First-principles data

[r2SCAN] Mo2AlSi3 (P4mm): resistivity ρ at 300 K = 34.6 micro-ohm cm
[PBEsol] BaZn2Al2 (I4/mmm): resistivity ρ at 300 K = 18.4 micro-ohm cm